Computed values

TiMo₂CrB₄ (space group Amm2, orthorhombic), (100) plane strained biaxially by +2%
functional: GGA-PBE
largest Mo–ligand distance in the first coordination shell: 2.473 Å
out-of-plane strain ε⊥ for the (100) orientation: -0.966 %

W2Mo2S5Se3 (space group Pm), +2.4% uniaxial strain along [100]
functional: PBE+D3(BJ)
largest Mo–ligand distance in the first coordination shell: 2.551 Å
mean ε_trans: -0.415 %

Mo₃ReS₈ (space group Pm, monoclinic), (001) plane strained biaxially by -0.8%
functional: PBE+D3(BJ)
largest Mo–ligand distance in the first coordination shell: 2.436 Å
out-of-plane strain ε⊥ for the (001) orientation: 0.554 %

TiMoSi4 (space group Amm2), +1% biaxial strain in the (001) plane
functional: GGA-PBE
largest Mo–ligand distance in the first coordination shell: 2.932 Å
out-of-plane strain ε⊥ for the (001) orientation: -1.528 %